{"formula": "amorphous-phase InGaZnO4", "case": "Ga atom (bonded to 4 O; 3.43 Å from the defect) at an O vacancy (charge +2; the missing O was bonded to 1 In, 1 Ga and 2 Zn; nearest metals Zn at 1.9 Å, Ga at 2.4 Å, Zn at 2.5 Å, In at 2.6 Å and Ga at 3.4 Å)", "xc": "DFT (r2SCAN)", "remark": "not checked against measurements; a learned potential made the glass; includes a lasting rearrangement of the glass; without the cell's charged background, about 0.2 eV higher per unit of positive charge; with the core hole its sign may differ", "Ga 1s binding energy shift without final-state effects, relative to the Ga average in the defect-free film [eV]": 0.18, "initial-state contribution to the Ga 1s binding energy shift, referenced to the same atom with no defect present [eV]": 0.01}